F6MnSr (R-3m), O substitutional on F (O_F), site fraction 1/24 / DFT-r2SCAN (remark: doubtful) / lattice constant a 7.116 Å / lattice constant c 6.783 Å / mean distance from the doped site to its nearest neighbour 1.731 Å / change in volume per atom 0.084 %
AsAuTe (C2/m), (001) face, 19.7 Å slab / HSE12 / calculated band gap 0.0 eV
CuY3Zn2 (P4/mmm), (101) face, 13.2 Å slab / DFT-PBEsol / density of states within about 0.2 eV of the Fermi level 0.925 states/eV per atom
GeS, sheet / DFT-r2SCAN (remark: doubtful) / ionization energy 6.7 eV
C2Ge7Sn3 (Cm) / DFT-HSE06 / density of states within about 0.4 eV of the Fermi level 0.108 states/eV per atom
BaMoW2Se3 (P21/m) / optPBE-vdW / formation energy -0.7 eV per atom
Al2Fe (P4/mmm), Ru substitutional on Fe (Ru_Fe), site fraction 1/8 / DFT-HSE06 (remark: doubtful) / substitution energy -1.8 eV
Mo3Si4Ti2 (P21/c), Al substitutional on Si (Al_Si) (next to 4 Mo, 1 Si and 4 Ti), site fraction 1/16 / DFT (LDA) (remark: doubtful: it includes the strain energy of another functional's geometry) / substitution energy 0.7 eV
Cd2HgSSe2 (P3m1), Sb substitutional on Se (Sb_Se) (next to 1 Cd and 3 Hg), site fraction 1/8 / DFT-r2SCAN (remark: doubtful: the moment doesn't fit the electron count, so bands are partly filled on this k-mesh) / calculated gap between filled and empty levels 0.000 eV
Ba2LuBiO6 (Fm-3m), neutral Ba vacancy, 30-atom cell, from the pure elements / r2SCAN+D3(BJ) / formation energy 10.1 eV
Pt3Ag (P-6m2) / N12 / density of states within about 0.4 eV of the Fermi level 1.153 states/eV per atom
Zr2InAl (I-4m2) / r2SCAN+D3(BJ) / density of states within about 0.4 eV of the Fermi level 0.569 states/eV per atom
InNOZn (Pmc21), neutral In vacancy (V_In), 32-atom host supercell, chemical potentials taken from the elemental phases / r2SCAN+D3(BJ) / formation energy 5.9 eV
CaAuAs (P63mc), (11-20) surface, 11.0 Å film / TM / ionization energy 4.0 eV
Pd2SbY (P63/mmc) / DFT-HSE06 / density of states within about 0.4 eV of the Fermi level 0.444 states/eV per atom
MoSe4Ta (Cm), two-dimensional (2D) nanosheet, 1 layer thick / r2SCAN+SOC / electron affinity 5.3 eV
HfN3Y2 (I4/mmm) / MS1 (remark: doubtful: it includes the strain energy of another functional's geometry) / formation energy -1.8 eV per atom
BiTi2 (I4/mmm), (100) face, 6.1 Å slab / BEEF-vdW (remark: doubtful: it includes the strain energy of another functional's geometry) / surface energy 1.3 J/m²
orthorhombic YFeO3 (Pnma), (100) surface, 5.5 Å film / DFT-r2SCAN / density of states within about 0.2 eV of the Fermi level 0.198 states/eV per atom / spin polarisation near the Fermi level -35.90 % / largest spin moment on one atom 3.367 μB
Al2Mg6Sr (P4/mmm) / optB88-vdW / volume 24 Å³ per atom
AsNbPTa (Cm), (010) face, 8.4 Å slab / DFT-HSE06 / calculated band gap 0.0 eV
Ir4RuW5 (P4/mmm) / DFT-r2SCAN / lattice constant a 2.761 Å / lattice constant c 19.48 Å / density 20.00 g/cm³ / mean distance to the nearest neighbour 2.748 Å / shortest distance between two atoms 2.738 Å
MnPtS3Se (Pm) / DFT-HSE06 (remark: not the ground state) / magnetic moment 0.5 μB per atom
Au3Sb2, (0001) thin film, roughly 8 angstroms thick / DFT-PBEsol / lattice constant a 3.860 Å / mean distance to the nearest neighbour 2.744 Å / height between the outermost atoms 6.637 Å